compound; symmetry; system; functional; theoretical band gap [eV]
SnSiNSb; P3m1; -; r2SCAN; 0.0
Ge5C3; P3m1; at 4 GPa; GFN1-xTB (tight binding); 0.0